Simulation summary

| formula | symmetry | method | result |
|---|---|---|---|
| Ba2Pd4AuSb3 | P-4m2 | DFT (r2SCAN) | electrons per atom (filled shells, Sb 5s) 1.7; band centre from the Fermi level (filled shells, Sb 5s) -9.59 eV; electrons per atom (filled shells, Sb 5p) 3.8; band centre from the Fermi level (filled shells, Sb 5p) -2.98 eV |
| Ti4ZnSi7 | No. 119 | DFT (r2SCAN) | electrons per atom (filled shells, Ti 3d) 3.2; band centre from the Fermi level (filled shells, Ti 3d) -2.07 eV; electrons per atom (filled shells, Zn 3d) 9.9; band centre from the Fermi level (filled shells, Zn 3d) -7.45 eV; electrons per atom (filled shells, Si 3p) 2.9; band centre from the Fermi level (filled shells, Si 3p) -3.98 eV |
| LiLaO2 | No. 14 | DFT (r2SCAN) | electrons per atom (filled shells, La 5d) 1.2; band centre from the valence band top (filled shells, La 5d) -1.96 eV; electrons per atom (filled shells, La 4f) 0.2; band centre from the valence band top (filled shells, La 4f) -1.08 eV; electrons per atom (filled shells, O 2p) 4.9; band centre from the valence band top (filled shells, O 2p) -1.38 eV |
| Al(SH)Se | Cm | r2SCAN+rVV10 | electrons per atom (filled shells, Al 3p) 1.6; electrons per atom (filled shells, H 1s) 0.5; band centre from the valence band top (filled shells, H 1s) -5.08 eV; electrons per atom (filled shells, Se 4p) 4.6; band centre from the valence band top (filled shells, Se 4p) -3.13 eV; electrons per atom (filled shells, S 3p) 4.6 |
| PdPtAg14 | No. 38 | DFT (r2SCAN) | electrons per atom (filled shells, Pd 4d) 9.5; band centre from the Fermi level (filled shells, Pd 4d) -2.14 eV; electrons per atom (filled shells, Pt 5d) 9.3; band centre from the Fermi level (filled shells, Pt 5d) -2.29 eV; electrons per atom (filled shells, Ag 4d) 9.9; band centre from the Fermi level (filled shells, Ag 4d) -4.69 eV |
| HfTaB2 | No. 38 | DFT (r2SCAN) | electrons per atom (filled shells, Hf 5d) 3.0; band centre from the Fermi level (filled shells, Hf 5d) -2.66 eV; electrons per atom (filled shells, Ta 5d) 3.9; band centre from the Fermi level (filled shells, Ta 5d) -2.58 eV; electrons per atom (filled shells, B 2p) 2.5; band centre from the Fermi level (filled shells, B 2p) -3.94 eV |
| Hf2Pd4Au3 | C2/m | DFT (r2SCAN) | electrons per atom (filled shells, Hf 5d) 2.9; band centre from the Fermi level (filled shells, Hf 5d) -3.13 eV; electrons per atom (filled shells, Pd 4d) 9.3; band centre from the Fermi level (filled shells, Pd 4d) -3.09 eV; electrons per atom (filled shells, Au 5d) 9.6; band centre from the Fermi level (filled shells, Au 5d) -5.01 eV |
| ScMo6S8 | No. 1 | DFT (r2SCAN) | electrons per atom (filled shells, Sc 3d) 1.6; electrons per atom (filled shells, Mo 4d) 5.2; band centre from the Fermi level (filled shells, Mo 4d) -2.64 eV; electrons per atom (filled shells, S 3p) 4.5; band centre from the Fermi level (filled shells, S 3p) -3.94 eV |
| FrWCl6 | No. 15 | r2SCAN+U+rVV10 | electrons per atom (filled shells, W 5d) 4.1; electrons per atom (filled shells, Cl 3p) 5.4; band centre from the valence band top (filled shells, Cl 3p) -2.48 eV |
| Zr2TaRu | Imm2 | DFT (r2SCAN) | electrons per atom (filled shells, Zr 4d) 3.1; band centre from the Fermi level (filled shells, Zr 4d) -2.01 eV; electrons per atom (filled shells, Ta 5d) 4.0; band centre from the Fermi level (filled shells, Ta 5d) -1.94 eV; electrons per atom (filled shells, Ru 4d) 7.3; band centre from the Fermi level (filled shells, Ru 4d) -2.72 eV |
| MgPt2Zn3Si2 | No. 156 | DFT (r2SCAN) | electrons per atom (filled shells, Pt 5d) 9.1; band centre from the Fermi level (filled shells, Pt 5d) -5.27 eV; electrons per atom (filled shells, Zn 3d) 10; band centre from the Fermi level (filled shells, Zn 3d) -8.41 eV; electrons per atom (filled shells, Si 3p) 3.5; band centre from the Fermi level (filled shells, Si 3p) -4.71 eV |
| C15H15NO4 | No. 2 | r2SCAN+rVV10 | electrons per atom (filled shells, N 2p) 3.5; band centre from the valence band top (filled shells, N 2p) -4.21 eV |
| CaLaMgAg | No. 216 | DFT (r2SCAN) | electrons per atom (filled shells, La 5d) 3.0; band centre from the Fermi level (filled shells, La 5d) -1.19 eV; electrons per atom (filled shells, La 4f) 0.1; band centre from the Fermi level (filled shells, La 4f) -0.91 eV; electrons per atom (filled shells, Ag 4d) 9.8; band centre from the Fermi level (filled shells, Ag 4d) -4.66 eV |
| EuHP4O12 | No. 2 | DFT (r2SCAN) | electrons per atom (filled shells, P 3p) 1.1; band centre from the valence band top (filled shells, P 3p) -5.88 eV; electrons per atom (filled shells, O 2p) 5.0; band centre from the valence band top (filled shells, O 2p) -3.00 eV |
| BiSb2Te4 | R-3m | r2SCAN+rVV10 | electrons per atom (filled shells, Bi 6s) 2.0; band centre from the Fermi level (filled shells, Bi 6s) -11.50 eV; electrons per atom (filled shells, Bi 6p) 2.8; band centre from the Fermi level (filled shells, Bi 6p) -3.97 eV; electrons per atom (filled shells, Sb 5s) 1.9; band centre from the Fermi level (filled shells, Sb 5s) -9.50 eV |
| Y2MgAu2 | No. 127 | DFT (r2SCAN) | electrons per atom (filled shells, Y 4d) 2.3; band centre from the Fermi level (filled shells, Y 4d) -2.24 eV; electrons per atom (filled shells, Au 5d) 9.6; band centre from the Fermi level (filled shells, Au 5d) -5.15 eV |
| K2Np2O7 | No. 74 | r2SCAN+U | electrons per atom (filled shells, K 3p) 6.0; band centre from the valence band top (filled shells, K 3p) -11.55 eV; electrons per atom (filled shells, Np 6d) 1.6; band centre from the valence band top (filled shells, Np 6d) -3.16 eV; electrons per atom (filled shells, Np 5f) 3.6; band centre from the valence band top (filled shells, Np 5f) -1.37 eV |
| C12H24B2F8Na5NdO21 | No. 155 | r2SCAN+rVV10 | electrons per atom (filled shells, C 2p) 2.3; band centre from the valence band top (filled shells, C 2p) -5.25 eV; electrons per atom (filled shells, O 2p) 4.8; band centre from the valence band top (filled shells, O 2p) -2.97 eV; electrons per atom (filled shells, F 2p) 5.6; band centre from the valence band top (filled shells, F 2p) -4.06 eV |
| Sc3Zn9Ga2 | No. 71 | DFT (r2SCAN) | electrons per atom (filled shells, Ga 4p) 3.4; band centre from the Fermi level (filled shells, Ga 4p) -3.35 eV |
| La3Ga5HfO14 | No. 150 | DFT (r2SCAN) | electrons per atom (filled shells, La 5d) 1.1; band centre from the valence band top (filled shells, La 5d) -2.10 eV; electrons per atom (filled shells, La 4f) 0.2; band centre from the valence band top (filled shells, La 4f) -1.29 eV; electrons per atom (filled shells, Ga 4s) 0.5; band centre from the valence band top (filled shells, Ga 4s) -4.96 eV |
| Gd3FeO6 | No. 36 | r2SCAN+U | electrons per atom (filled shells, O 2p) 4.9; band centre from the valence band top (filled shells, O 2p) -1.89 eV |
| TlRa2Ca3Cu4O11 | No. 25 | DFT (r2SCAN) | electrons per atom (filled shells, Tl 6s) 0.9; band centre from the Fermi level (filled shells, Tl 6s) -4.90 eV; electrons per atom (filled shells, Tl 6p) 0.8; band centre from the Fermi level (filled shells, Tl 6p) -2.21 eV; electrons per atom (filled shells, Cu 3d) 9.2; band centre from the Fermi level (filled shells, Cu 3d) -2.79 eV |
| Sr2Pt4SbAs3 | No. 115 | DFT (r2SCAN) | electrons per atom (filled shells, Pt 5d) 9.0; band centre from the Fermi level (filled shells, Pt 5d) -3.54 eV; electrons per atom (filled shells, Sb 5s) 1.7; band centre from the Fermi level (filled shells, Sb 5s) -9.90 eV; electrons per atom (filled shells, Sb 5p) 3.5; band centre from the Fermi level (filled shells, Sb 5p) -4.06 eV |
| Y10Sn3Te3 | No. 189 | DFT (r2SCAN) | electrons per atom (filled shells, Y 4d) 2.2; band centre from the Fermi level (filled shells, Y 4d) -1.93 eV; electrons per atom (filled shells, Sn 5s) 1.3; band centre from the Fermi level (filled shells, Sn 5s) -7.79 eV; electrons per atom (filled shells, Sn 5p) 3.2; band centre from the Fermi level (filled shells, Sn 5p) -2.22 eV |
| Y6SiTe5 | No. 12 | r2SCAN+rVV10 | electrons per atom (filled shells, Y 4d) 2.2; electrons per atom (filled shells, Si 3p) 3.2; band centre from the Fermi level (filled shells, Si 3p) -2.29 eV; electrons per atom (filled shells, Te 5s) 1.6; band centre from the Fermi level (filled shells, Te 5s) -12.64 eV; electrons per atom (filled shells, Te 5p) 4.6 |
| Rb(NH3)2Se | C2/c | r2SCAN+rVV10 | electrons per atom (filled shells, Rb 4p) 6.0; band centre from the Fermi level (filled shells, Rb 4p) -11.68 eV; electrons per atom (filled shells, N 2p) 4.3; band centre from the Fermi level (filled shells, N 2p) -7.18 eV; electrons per atom (filled shells, H 1s) 0.5; band centre from the Fermi level (filled shells, H 1s) -8.96 eV |
| Y8Si3Te4Se | No. 166 | r2SCAN+rVV10 | electrons per atom (filled shells, Te 5p) 4.6; band centre from the Fermi level (filled shells, Te 5p) -3.90 eV; electrons per atom (filled shells, Se 4p) 4.6; band centre from the Fermi level (filled shells, Se 4p) -4.79 eV |
| MgCd2UO6 | No. 14 | DFT (r2SCAN) | electrons per atom (filled shells, Cd 4d) 9.9; band centre from the valence band top (filled shells, Cd 4d) -6.75 eV; electrons per atom (filled shells, U 6d) 1.8; band centre from the valence band top (filled shells, U 6d) -3.61 eV; electrons per atom (filled shells, U 5f) 2.5; band centre from the valence band top (filled shells, U 5f) -1.94 eV |
| La2Y2O | No. 123 | r2SCAN+rVV10 | electrons per atom (filled shells, La 5d) 2.3; band centre from the Fermi level (filled shells, La 5d) -1.01 eV; electrons per atom (filled shells, La 4f) 0.1; band centre from the Fermi level (filled shells, La 4f) -1.25 eV; electrons per atom (filled shells, Y 4d) 1.8; band centre from the Fermi level (filled shells, Y 4d) -0.91 eV |
| C14H12N2S4 | No. 14 | r2SCAN+rVV10 | electrons per atom (filled shells, C 2p) 2.8; band centre from the valence band top (filled shells, C 2p) -5.10 eV; electrons per atom (filled shells, H 1s) 0.7; band centre from the valence band top (filled shells, H 1s) -6.21 eV; electrons per atom (filled shells, N 2p) 3.5; band centre from the valence band top (filled shells, N 2p) -3.76 eV |
| Cs3Am2Cl8 | P-1 | r2SCAN+rVV10 | electrons per atom (filled shells, Cs 5p) 6.0; band centre from the Fermi level (filled shells, Cs 5p) -8.80 eV; electrons per atom (filled shells, Am 6d) 1.5; electrons per atom (filled shells, Am 5f) 6.6; band centre from the Fermi level (filled shells, Am 5f) -0.60 eV; electrons per atom (filled shells, Cl 3p) 5.5 |
| La6N3S4Br | No. 62 | DFT (r2SCAN) | electrons per atom (filled shells, S 3p) 4.7; band centre from the valence band top (filled shells, S 3p) -2.05 eV; electrons per atom (filled shells, Br 4p) 5.3; band centre from the valence band top (filled shells, Br 4p) -3.37 eV |